We ran LAK on r²SCAN geometries on an O atom (bonded to 2 In and 1 Ga; to 2 In, 1 Ga and 1 Zn without the defect; 2.63 Å from the defect) at an O vacancy (charge 0; the missing O was bonded to 2 Ga and 1 Zn; nearest metals In at 2.1 Å, Zn at 2.1 Å, Ga at 2.2 Å, Ga at 2.9 Å and In at 3.2 Å) in a-InGaZnO4 (remark: such values missed their lab check; a learned potential made the glass) and found that its oxygen-17 quadrupolar coupling C_Q is 3.81 MHz.